Calculations on N₄Si₂Ti (No. 11) with r²SCAN yield a mean atomic volume of 11 Å³/atom.
Calculations on CoO₇SeW (No. 57) with r2SCAN+U+rVV10 yield a mean atomic volume of 13 Å³/atom.